Computed values

Ni₄PrB [P6/mmm, No. 191], neutral vacant boron site (Va_B), B-rich limit by r²SCAN => defect formation energy 1.40 eV
spinel Rh₂CoO₄, neutral vacant cobalt site (Va_Co), Co-rich limit by r2SCAN+U => defect formation energy 2.66 eV
2H-MoSe₂, neutral vacant selenium site (Va_Se), Se-rich limit by r2SCAN+rVV10 => defect formation energy 2.99 eV
InHf₂C MAX phase, neutral vacant carbon site (Va_C), C-rich limit by r²SCAN => defect formation energy 3.89 eV